DFT results

MnFe₂Pt₃ in P4/mmm was studied in PET-OMat-S (machine-learned potential), where its atomic volume equals 14.3 Å³/atom.
Within GFN1-xTB (tight binding), GeSi₅ in P3m1 is found to have an atomic volume of 22.3 Å³/atom.